crystal, space group, method, inverse range of the screening [Å⁻¹]
Cu₂ZnSiTe₄, I4̄, a fit to the RPA's screening (on r²SCAN's bands), 1.19
KTmZrSe₄, P2/c, a fit to the RPA's screening (on r²SCAN's bands), 1.16
K8Tl3MgNbO3F12, I4mm, a fit to the RPA's screening (on r²SCAN's bands), 1.29
GaAl₂N₃, Cmc2₁, a fit to the RPA's screening (on r²SCAN's bands), 1.40
SiSeS, P2₁/c, a fit to the RPA's screening (on r²SCAN's bands), 1.22
bismuth arsenate, I4₁/amd, a fit to the RPA's screening (on r²SCAN's bands), 1.32
ZrOsIrAl, F4̄3m, a fit to the RPA's screening (on r²SCAN's bands), 1.49
MgNiF₆, R3̄, a fit to the RPA's screening (on r²SCAN's bands), 1.38
aluminum phosphide, Fd3̄, a fit to the RPA's screening (on r²SCAN's bands), 0.98
ZnBeS₂, Pna2₁, a fit to the RPA's screening (on r²SCAN's bands), 1.31
ZnIn₂SiN₄, Pmn2₁, a fit to the RPA's screening (on r²SCAN's bands), 1.38
B10O9N4, P-6, a fit to the RPA's screening (on r²SCAN's bands), 1.31
W₁₂Te₂Se₁₁S₁₁, P31m, a fit to the RPA's screening (on r²SCAN's bands), 1.33
LaBiGa₂O₆, Cmc2₁, a fit to the RPA's screening (on r²SCAN's bands), 1.44
ordered Hg₀.₅Cd₀.₅Se₀.₄S₀.₆, P2, a fit to the RPA's screening (on r²SCAN's bands), 1.18
Li₂HfGeO₅, P4/nmm, a fit to the RPA's screening (on r²SCAN's bands), 1.38